DFT-r2SCAN predicts that oxygen at an interstitial site paired with gallium incorporated on the silicon sublattice in 4H-SiC (in its lowest form at each charge) (remark: the pair may not be bound; not checked against measurements) has a transition level above valence band (0/-1) of 1.23 eV, a pressure coefficient of the transition level's height above the valence band (0/-1) of 1 meV/GPa and a pressure coefficient of the transition level's depth below the conduction band (0/-1) of 1 meV/GPa.